Simulation summary

diffusion Monte Carlo on cohesion (with LDA's fixed nodes, against r2SCAN+rVV10) gives Sc2S3 in C2/m a ΔE_coh (DMC − DFT) of -0.30 eV/atom.
diffusion Monte Carlo on cohesion (with LDA's fixed nodes, against r2SCAN+rVV10) predicts that Al2CS in P-3m1 has a ΔE_coh (DMC − DFT) of -0.13 eV/atom.
diffusion Monte Carlo on cohesion (with LDA's fixed nodes, against r2SCAN) predicts that chalcopyrite BeSiN2 in I-42d has a ΔE_coh (DMC − DFT) of -0.08 eV/atom.
diffusion Monte Carlo on cohesion (with LDA's fixed nodes, against r2SCAN) gives RbLiC2 in P4/nmm a ΔE_coh (DMC − DFT) of 0.05 eV/atom.
diffusion Monte Carlo on cohesion (with LDA's fixed nodes, against r2SCAN+rVV10) predicts that Te2Br in C2/m has a ΔE_coh (DMC − DFT) of -0.22 eV/atom.
diffusion Monte Carlo on cohesion (with LDA's fixed nodes, against r2SCAN) predicts that BeB12N2 in R-3m has a ΔE_coh (DMC − DFT) of -0.14 eV/atom.